When interstitial O near the interface of SiO2 on the polar faces of 4H-SiC (model 3) (0.7 Å into the amorphous SiO2 from interface 1, the Si face, (0001), of 4H-SiC against SiO2, bonded to 1 C + 1 Si at charge +2, bonded to 2 Si at charge -2) is calculated with HSE06 (remark: one site in one model; one charge is only metastable; a charge may be bound only by the small cell; this method missed its lab check), the thermodynamic transition level ε(-1/-2) relative to the valence band maximum of amorphous SiO2 is 6.27 eV and the energy from the -1/-2 transition level up to the amorphous SiO2 CBM is 1.20 eV.